Calculated properties

When ScTiZr6Cu4 (I4mm) (-1.2% biaxial strain in the (001) plane) is calculated with DFT-r2SCAN, the lowest Γ-point phonon frequency excluding acoustic modes (imaginary reported as negative) is 72.03 1/cm.
When In2Ga2AlP5 (#160) is calculated with GFN1-xTB (tight binding), the mean atomic volume is 23.5 Å³ per atom.
When SiBiSe3 (#162) is calculated with r²SCAN+D3(BJ), the E_f is -0.48 eV per atom.
When LiScAuAl (F-43m) is calculated with DFT-r2SCAN, the calculated density is 6.986 g cm⁻³, the average nearest-neighbor distance is 2.772 Å, the unit cell dimension a is 6.401 Å and the mean distance between the aluminum site and the 8 closest atoms is 2.772 Å.
We ran AM05 on InGa4AlSb6 (#156) (uniaxial strain ∥ [11-20]: -4.5%) and found that its ΔE vs. the undeformed cell is 14.78 meV/atom and its uniaxial stress (+ tensile, − compressive) is -3.654 GPa.
When BaRh2Zn (R-3m) is calculated with DFT-r2SCAN, the E_f is -0.36 eV per atom.
We ran DFT-HSE06 on monoclinic fergusonite lutetium niobate ((001) biaxial strain, ε = +2%) (remark: without LO-TO splitting) and found that its highest Γ-point phonon frequency is 822 1/cm.
We ran mTASK on In4PAs2Sb (#82) and found that its theoretical min. direct gap is 0.654 eV.